First-principles data

BaRhIrSn2 intermetallic [I-4m2]; OFR2 (remark: doubtful: it includes the strain energy of another functional's geometry); E_f: -0.54 eV/atom
Ta3NbC4 [Pm-3m]; DFT (LDA) (remark: doubtful: it includes the strain energy of another functional's geometry); E_f: -0.66 eV/atom
ZnCdSn2Sb4 [I-4]; GAM; E_f: -0.03 eV/atom
scandium hafnium boride (Sc2HfB6) [P6/mmm]; r2SCAN+SOC (remark: doubtful: it includes the strain energy of another functional's geometry); E_f: -0.98 eV/atom